First-principles data

* Se_N substitutional at an N dangling-bond site with two Ga and one Al neighbour, near a Si₃N₄/polar-face Al₀.₂₅Ga₀.₇₅N interface, Si₃N₄/Al₀.₂₅Ga₀.₇₅N interface 2, nitrogen-polar (000-1) orientation of the Al₀.₂₅Ga₀.₇₅N, 1.1 Å into the Al₀.₂₅Ga₀.₇₅N: HISS (remark: one site in one model; shallow levels aren't counted) charge state with the lowest formation energy at every Fermi level in the Al₀.₂₅Ga₀.₇₅N gap 0.00 e